Task: estimate the DFT-r2SCAN result for the 193Ir Mössbauer parameters of ScIrPtGa (Pmmm, No. 47).
Answer: Ir quadrupole splitting 2.06 mm/s, Vzz at the Ir nucleus 13.1 ×10²¹ V/m² and asymmetry parameter η of the Ir EFG tensor 0.37

Q: What does r²SCAN+U give for Ba2Fe3O8 (P-1)?
A: The average electron effective mass is 3.40 m0.

Task: estimate the r²SCAN with spin–orbit coupling result for ZrFe5Ga7 (Imm2, No. 44).
Answer: MCA energy 0.020 meV per magnetic atom, μ₀H_a 0.30 T, magnetic hardness parameter √(K/(μ₀M_s²)) 0.46 and theoretical maximum energy product 100 kJ/m³

Task: estimate the DFT-r2SCAN result for SrLa2Co (R3m, No. 160).
Answer: Vzz at the Sr nucleus 1.04 ×10²¹ V/m², asymmetry parameter η of the Sr EFG tensor 0.00, magnitude of e²qQ/h at the Sr site 7.70 MHz, highest Sr NQR frequency 1.28 MHz, Vzz at the Co nucleus -0.99 ×10²¹ V/m² and asymmetry parameter η of the Co EFG tensor 0.00

Q: What does r²SCAN+rVV10 give for La6NiOs2Br3 (C2/m, No. 12)?
A: The Vzz at the Os nucleus is -16.3 ×10²¹ V/m² and the asymmetry parameter η of the Os EFG tensor is 0.01.

Q: What does HSE06 with spin–orbit coupling give for AlAs0.25P0.5Sb0.25/Al0.125Ga0.875P0.625Sb0.375 on InP(001) (remark: the electron barrier from the first layer into the second and hole barrier from the first layer into the second missed their lab checks)?
A: The band offset CBM(Al0.125Ga0.875P0.625Sb0.375) − CBM(AlAs0.25P0.5Sb0.25) is 0.213 eV.

Q: What does DFT-r2SCAN give for As12Te88 glass?
A: The εs is 30.749.

Q: What does HSE06 with spin–orbit coupling give for Ca2InN (Cmcm, No. 63)?
A: The Seebeck coefficient S (undoped, DOS scattering, 300 K) is -5 μV/K.

Task: estimate the DFT-r2SCAN result for the 197Au Mössbauer spectrum of LaNiAuGa2 (P4/nmm).
Answer: Au quadrupole splitting -0.49 mm/s, Vzz at the Au nucleus -4.64 ×10²¹ V/m² and asymmetry parameter η of the Au EFG tensor 0.00

Task: estimate the DFT-r2SCAN result for BaMo2O5(SeO3)2 (Cmc21, No. 36) (at a temperature of 300 K).
Answer: κL ∥ a (within one 100 nm grain) 1.3 W/mK, lattice thermal conductivity along the b axis within a single 100 nm grain 0.91 W/mK and phonon thermal conductivity in the c direction inside one 100 nm grain 0.97 W/mK

Task: estimate the DFT-r2SCAN result for Ti3Cu2Zn (P2/m).
Answer: magnetic moment per atom 0.49 μ_B/atom

Task: estimate the HSE06 with spin–orbit coupling result for Ba2Ag2ZnO2Se2 (Cmce, No. 64).
Answer: 900 K intrinsic carrier concentration 2.7e+14 cm⁻³

Q: What does r²SCAN+U give for MnRhSbO6 (C2/c, No. 15)?
A: The Vzz at the Mn nucleus is -3.12 ×10²¹ V/m², the asymmetry parameter η of the Mn EFG tensor is 0.50, the magnitude of e²qQ/h at the Mn site is 24.9 MHz, the highest Mn NQR frequency is 7.16 MHz, the Vzz at the Rh nucleus is 6.54 ×10²¹ V/m² and the asymmetry parameter η of the Rh EFG tensor is 0.23.

Q: What does r²SCAN with spin–orbit coupling give for Zr3Fe2Zn3 (P-62m, No. 189)?
A: The magnetic anisotropy energy density is -0.82 MJ/m³ and the MCA energy is -0.35 meV per magnetic atom.

Task: estimate the r²SCAN+rVV10 result for P4mm BaTiO3(210) on P21/c As2Se3(010).
Answer: minimum distance across the interface d_min 1.76 angstrom

Q: What does DFT-r2SCAN give for Pt5AuZn4 (P4/mmm, No. 123)?
A: The Vzz at the Au nucleus is -2.02 ×10²¹ V/m², the asymmetry parameter η of the Au EFG tensor is 0.00, the magnitude of e²qQ/h at the Au site is 26.8 MHz and the highest Au NQR frequency is 13.4 MHz.

Task: estimate the r²SCAN with spin–orbit coupling result for Ti12AgIn3 (P4/mmm, No. 123).
Answer: silver orbital moment m_orb for S ∥ c 0.011 μ_B and silver orbital moment m_orb for S ∥ a 0.010 μ_B

Task: estimate the r²SCAN with spin–orbit coupling result for Ag2Cr3SbS8 (R-3m, No. 166).
Answer: magnetic anisotropy energy density -0.10 MJ/m³ and MCA energy -0.059 meV per magnetic atom

Q: What does r²SCAN with spin–orbit coupling give for p-type carriers in Ba3Bi2Te2S4 (R-3m, No. 166) (remark: The undoped crystal's own electrons and holes change the coefficient by 10 μV/K or more up to 10¹⁸ per cm³ at 300 K, up to 10¹⁹ at 600 K and up to 10²⁰ at 900 K, and the second set's often at heavier doping and lower temperature too. Those values, of which some even have their sign reversed, hang on the gap, and on giving electrons and holes the same relaxation time. r2SCAN usually makes a gap too narrow. HSE06 gives these bands a gap of 0.33 eV)?
A: The max. power factor/τ (T = 300 K) is 1.7 ×10¹⁰ W/(m K² s), the max. power factor/τ (T = 600 K) is 2.9 ×10¹⁰ W/(m K² s) and the max. power factor/τ (T = 900 K) is 3.5 ×10¹⁰ W/(m K² s).

Task: estimate the r²SCAN with spin–orbit coupling result for La2Co2Ga (P4/mbm, No. 127).
Answer: lanthanum orbital moment m_orb for S ∥ a -0.004 μ_B

Q: What does DFT-r2SCAN give for Mg5Rh4Au (P4/mmm)?
A: The Vzz at the Au nucleus is -16.7 ×10²¹ V/m², the asymmetry parameter η of the Au EFG tensor is 0.00, the magnitude of e²qQ/h at the Au site is 221 MHz and the highest Au NQR frequency is 110 MHz.

Q: What does r²SCAN+rVV10 and r²SCAN give for ordered Hg0.5Cd0.5S (P3m1, No. 156)?
A: The polaron mass for holes is 1.1 m0.

Task: estimate the r²SCAN+rVV10 with HSE06 band edges result for the Ba2TiSi2O8(100)/Bi2GeO5(110) heterointerface (remark: this method missed its lab check).
Answer: band offset CBM(Ba2TiSi2O8) − CBM(Bi2GeO5) 1.25 eV

Q: What does DFT-r2SCAN give for Ti2RhAu (I4/mmm, No. 139)?
A: The Néel point is 133 K and the maximum magnon velocity is 12 km/s.

Q: What does DFT-r2SCAN give for Lu3Os4Si13 (Pm-3n, No. 223)?
A: The Vzz at the Os nucleus is -3.06 ×10²¹ V/m² and the asymmetry parameter η of the Os EFG tensor is 0.00.

Q: What does r²SCAN with spin–orbit coupling give for VFe4Ge (C2/m, No. 12)?
A: The magnetic anisotropy energy density is 0.75 MJ/m³, the MCA energy is 0.069 meV per magnetic atom, the μ₀H_a is 1.4 T, the magnetic hardness parameter √(K/(μ₀M_s²)) is 0.74 and the theoretical maximum energy product is 339 kJ/m³.

Q: What does HSE06 with spin–orbit coupling give for electrons as charge carriers in Ge2Sb2Se5 (P-3m1, No. 164)?
A: The maximum PF/τ at 600 K with a Seebeck coefficient of at least 100 μV/K in magnitude is 44 ×10¹⁰ W/(m K² s).

Q: What does DFT-r2SCAN give for V6WFe (Amm2, No. 38)?
A: The elastic tensor component C44 is 41.9 GPa, the elastic tensor component C55 is 95.0 GPa and the elastic tensor component C66 is 63.7 GPa.

Q: What does r²SCAN+rVV10 give for La6CP2 (P21/c, No. 14)?
A: The La–C nearest-neighbor distance is 2.59 angstrom and the La–P nearest-neighbor distance is 3.05 angstrom.

Q: What does DFT-HSE06 give for a Fe atom occupying an Ag lattice site (Fe(Ag)) in TlAgTe (Pnma, No. 62)?
A: The trap level Et − Ev (+/0) is 1.02 eV and the donor ionization energy (+/0) is 0.06 eV.

Task: estimate the DFT-r2SCAN result for HfOsP (P-62m, No. 189).
Answer: magnitude of e²qQ/h at the Os site 45.0 MHz and highest Os NQR frequency 23.5 MHz

Q: What does r²SCAN with HSE06 band edges give for antisite Sr on the Mg sublattice (Sr(Mg)) in double perovskite strontium magnesium tungstate (I4/m, No. 87) (defect formation energy minimized over growth conditions)?
A: The E_form at the VBM (q = +1) is 1.08 eV and the E_form at the VBM (q = 0) is 2.11 eV.